BaCaHg4 in P6/mmm, (20-23) surface
functional: r2SCAN
surface energy: 0.60 J m-2

(011̄2)-oriented nickel sesquioxide surface in R3̄
functional: r2SCAN+U
surface energy: 1.25 J m-2

(011̄2)-oriented Bi1 Cu3 La3 Sb3 surface in R3c
functional: r2SCAN
remark: may be polar
surface energy: 1.00 J m-2

(001)-oriented Ba1 C1 Si1 surface in P2
functional: r2SCAN
surface energy: 0.41 J m-2

(013)-oriented cesium tungstate surface in Pnma
functional: r2SCAN
surface energy: 0.23 J m-2

Hf3GeO8 in I-42m, (001) surface
functional: r2SCAN
surface energy: 1.38 J m-2

LuHfPt2Sn2 in I-42d, (102) surface
functional: r2SCAN
surface energy: 1.58 J m-2

(022̄1)-oriented Os3 Pt1 Sb12 Sr1 surface in R3̄
functional: r2SCAN
remark: may be polar
surface energy: 0.99 J m-2

(120)-oriented orthorhombic lead hafnate surface in Pbam
functional: r2SCAN
surface energy: 0.89 J m-2

(100)-oriented F6 K5 Mn1 Nb1 O5 Zr1 surface in P4̄2₁m
functional: r2SCAN+U+rVV10
surface energy: 0.83 J m-2

KNaAl2Sb8 in Pmn21, (001) surface
functional: r2SCAN+rVV10
surface energy: 0.53 J m-2

(120)-oriented Al3 In1 P4 surface in Pmn2₁
functional: r2SCAN
surface energy: 0.85 J m-2

CdGe8S in R3m, (11-20) surface
functional: r2SCAN
surface energy: 1.00 J m-2

(112̄0)-oriented lithium metavanadate surface in R3c
functional: r2SCAN+rVV10
surface energy: 1.05 J m-2

LiCuSb2Te4 in R3m, (0001) surface
functional: r2SCAN
remark: may be polar
surface energy: 0.24 J m-2

(001)-oriented Ga1 Ge1 O6 Si1 Tl1 surface in I4₁/a
functional: r2SCAN
surface energy: 0.86 J m-2

(101̄)-oriented Cs1 F14 N1 O2 W2 surface in P1̄
functional: r2SCAN+rVV10
remark: perhaps lowered by a distortion
surface energy: 0.18 J m-2

(001)-oriented Cd4 Ge1 S5 Te1 surface in Cc
functional: r2SCAN
surface energy: 0.40 J m-2

BaHfSe3 in P63/mmc, (10-10) surface
functional: r2SCAN+U
surface energy: 0.41 J m-2

(100)-oriented In11 N12 Y1 surface in Cm
functional: r2SCAN+rVV10
surface energy: 1.61 J m-2

(012)-oriented B1 Li3 O1 surface in Immm
functional: r2SCAN
remark: perhaps lowered by a distortion
surface energy: 0.47 J m-2

(011̄4)-oriented Bi2 Ca3 Se4 Y3 surface in P3̄m1
functional: r2SCAN+rVV10
surface energy: 0.59 J m-2

Re3C in R-3c, (11-23) surface
functional: r2SCAN
surface energy: 2.35 J m-2

(001)-oriented Ag2 Hg1 S4 Sn1 surface in I4̄2m
functional: r2SCAN+rVV10
remark: may be polar
surface energy: 0.99 J m-2